Simulation summary

1. bare Mo(110), C atom (bonded to 2 H and C, and to 3 Mo of the surface) of intact adsorbed (2,4-dimethylpentadienyl)(ethylcyclopentadienyl)ruthenium, coverage 0.89 per nm²: RPBE ΔSCF on r²SCAN+rVV10 geometries (remark: not checked against measurements; partly dissociated, with a bond stretched by over 18%) core-level C 1s binding-energy shift (relative to C bonded to 2 H, C and Ru in gaseous Ru(EtCp)(dmpd), after adding the adsorbate-free surface's work function) -0.14 eV
2. amorphous SiO2 with 4.1 OH per nm², (2,4-dimethylpentadienyl)(ethylcyclopentadienyl)ruthenium adsorbed on a full inhibitor layer of bis(dimethylamino)dimethylsilane (bound by SiMe2(NMe2)2 + H* → SiC4H12N* + C2H7N; 2.1 per nm²), 1.45 nm² cell: transition-state theory on HSE06-D3(BJ)//r²SCAN+rVV10 (remark: not checked against measurements; one patch of a glass that a learned potential made; the slab has a lower form; with estimated vibrations) Arrhenius activation energy of molecular desorption at 250 °C 0.75 eV, base-10 logarithm of the rate constant for desorption of the intact molecule in s⁻¹ at 150 °C 9.9, base-10 logarithm of the rate constant for desorption of the intact molecule in s⁻¹ at 250 °C 11.6, base-10 logarithm of the rate constant for desorption of the intact molecule in s⁻¹ at 350 °C 12.8